Simulation summary

| formula | symmetry | system | theory | remark | electron work function [eV] | experiment |
|---|---|---|---|---|---|---|
| tetragonal Co$_{3}$Pt (100) surface | I4/mmm, no. 139 | 3.6 Å film | HSEsol | doubtful: the cells may be in different spin or electronic states, so their differences needn't come from the stated change | 4.7 | - |
| VW | - | thin film exposing the (100) face, about 8 Å thick, with Ta for the outermost V | BEEF-vdW | - | 4.3 | - |
| orthorhombic TiMoSi (001) surface | Pnma, no. 62 | 12.0 Å film | r²SCAN | - | 4.4 | - |
| rhombohedral GaP (0001) surface | R$\bar{3}$m, no. 166 | 19.1 Å film | GGA-PBEsol | - | 4.6 | GaP (F-43m): work function 4.7 eV |
| orthorhombic Ca$_{4}$AuAgN$_{2}$ (010) surface | Amm2, no. 38 | 8.8 Å film | r²SCAN | - | 3.0 | - |
| monoclinic LaCoAl (001) surface | P2$_{1}$/c, no. 14 | 10.1 Å film | r2SCAN+rVV10 | - | 3.2 | - |
| orthorhombic Ti$_{3}$Zn$_{2}$Ga (100) surface | Cmmm, no. 65 | 5.9 Å film | r2SCAN+SOC | - | 4.0 | - |
| monoclinic WP$_{2}$ (010) surface | C2/m, no. 12 | 4.7 Å film | GGA-PBEsol | - | 5.0 | - |